Compound; Space group; Theory; Result
Sr3Ru8O18; No. 12; r2SCAN; "D_calc 5.70 g/cc; formation energy with respect to competing phases 89 meV per atom; E_coh per atom 5.21 eV per atom; Fermi-level density of states 0.29 per eV per atom"
MnGe2; No. 140; r2SCAN; "D_calc 7.30 g/cc; formation energy with respect to competing phases 172 meV per atom; E_coh per atom 3.59 eV per atom; Fermi-level density of states 0.46 per eV per atom"
Fe3Al4N5; No. 21; r2SCAN; "D_calc 4.43 g/cc; formation energy with respect to competing phases 174 meV per atom; E_coh per atom 5.30 eV per atom; Fermi-level density of states 0.20 per eV per atom"
AgBi16Zr15O56; No. 1; r2SCAN; "D_calc 7.27 g/cc; formation energy with respect to competing phases 34 meV per atom; E_coh per atom 5.70 eV per atom"
AcSc7In8F48; No. 148; r²SCAN0; "D_calc 3.81 g/cc; formation energy with respect to competing phases 25 meV per atom"
LiCa3ErO5; No. 9; r2SCAN; "D_calc 4.74 g/cc; formation energy with respect to competing phases 32 meV per atom"
ordered Ba0.5Sr4Ca0.5Be2TiN6; No. 129; r2SCAN; D_calc 4.21 g/cc
K2BaGa4Si8Te24; No. 89; r²SCAN+rVV10; "D_calc 4.52 g/cc; formation energy with respect to competing phases 25 meV per atom; E_coh per atom 3.31 eV per atom"
Ru2PtGa4; No. 38; r2SCAN; "D_calc 11.42 g/cc; formation energy with respect to competing phases 104 meV per atom; E_coh per atom 4.63 eV per atom; Fermi-level density of states 0.24 per eV per atom"
Ni8In4TaTe8; No. 194; r²SCAN+rVV10; "D_calc 8.29 g/cc; formation energy with respect to competing phases 63 meV per atom; E_coh per atom 3.98 eV per atom; Fermi-level density of states 0.59 per eV per atom"
Ti6Pd16Si7; Fm-3m; r2SCAN; "D_calc 8.55 g/cc; formation energy with respect to competing phases 82 meV per atom; E_coh per atom 5.04 eV per atom; Fermi-level density of states 0.52 per eV per atom"
Sr3Pu2O7; No. 36; r²SCAN+rVV10; "D_calc 7.35 g/cc; formation energy with respect to competing phases 50 meV per atom; E_coh per atom 6.07 eV per atom"